## Ta3Nb2C2N3 (P3m1), Hf substituting for Ta (site 1 of 3), 1 in 12
r2SCAN meta-GGA results
remark: doubtful
substitution energy: 0.3 eV

## Cu3Au-type Ni<sub>3</sub>Mn, Pb<sub>Mn</sub> defect, 1 of 8 replaced
PET-OMat-S (machine-learned potential) results
substitution energy: 1.5 eV